Computed values

Calculations on Li3YAs2 (P-3m1) with r2SCAN yield an electron effective mass of 0.33 electron masses.